DFT results

Compound  Space group  Functional  Result
rhombohedral CaMnSe2  R-3m, No. 166  DFT-r2SCAN  distance to the next valence band of its spin 0.00 eV
monoclinic NiH2F6  C2/c, No. 15  r2SCAN+U  distance to the next valence band of its spin 0.01 eV
triclinic La2CoRuO8  P-1, No. 2  r2SCAN+U  distance to the next valence band of its spin 0.11 eV
triclinic CoRuF6  P1, No. 1  r2SCAN+U  distance to the next valence band of its spin 0.53 eV
tetragonal K4Mn3Cl10  I4/mmm, No. 139  r2SCAN+U+rVV10  distance to the next valence band of its spin 0.00 eV
monoclinic Rb2Pr2PaSe6  C2/m, No. 12  r2SCAN+rVV10  distance to the next valence band of its spin 1.76 eV; distance to the valence top of the other spin 1.79 eV
AgNiCoF6  C2/c  r2SCAN+U  distance to the next valence band of its spin 0.00 eV
orthorhombic BaMnO2I  Cmcm, No. 63  r2SCAN+U+rVV10  distance to the next valence band of its spin 0.01 eV
monoclinic CuH4P2O6  P21/c, No. 14  DFT-r2SCAN  distance to the next valence band of its spin 0.00 eV
cubic NiAlCr4S8  F-43m, No. 216  DFT-r2SCAN  distance to the next valence band of its spin 0.00 eV
Mn2CrTaO6  R3  r2SCAN+U  distance to the next valence band of its spin 0.00 eV
Ag2ReCl6  R-3  r2SCAN+rVV10  distance to the next valence band of its spin 0.14 eV
cubic Cs2TlTcCl6  Fm-3m, No. 225  r2SCAN+rVV10  distance to the next valence band of its spin 0.72 eV
tetragonal MgMnGa4Se8  P-4, No. 81  r2SCAN+rVV10  distance to the next valence band of its spin 0.02 eV
Co(H2SeO3)2Cl2·2H2O  P21/c  r2SCAN+U+rVV10  distance to the next valence band of its spin 0.00 eV
monoclinic Mn3SnO8  P2, No. 3  r2SCAN+U  distance to the next valence band of its spin 0.05 eV
YVO3  Imma  r2SCAN+U  distance to the next valence band of its spin 0.00 eV
cubic Cs2PaUSe6  Fm-3m, No. 225  r2SCAN+rVV10  distance to the next valence band of its spin 0.00 eV
orthorhombic Ba2CoF6  Cmce, No. 64  r2SCAN+U  distance to the next valence band of its spin 0.00 eV; distance to the valence top of the other spin 0.59 eV
orthorhombic KEuMnO3  Cmcm, No. 63  r2SCAN+U  distance to the next valence band of its spin 0.00 eV
monoclinic CaFe3Si4O12  C2, No. 5  r2SCAN+U  distance to the next valence band of its spin 0.36 eV
monoclinic Ac2Cu2O5  C2/m, No. 12  DFT-r2SCAN  distance to the next valence band of its spin 0.00 eV
orthorhombic Mn2P4O13  C2221, No. 20  r2SCAN+U  distance to the next valence band of its spin 0.00 eV
tetragonal Li2CePuF8  I-4, No. 82  r2SCAN+U  distance to the next valence band of its spin 0.13 eV